Within DFT (PBEsol), Sn₃PbSr₂Se₉ in C2 is found to have an average nearest-neighbor distance around Pb (CN = 7) of 3.213 Å and an average nearest-neighbor distance around Sr (CN = 7) of 3.199 Å.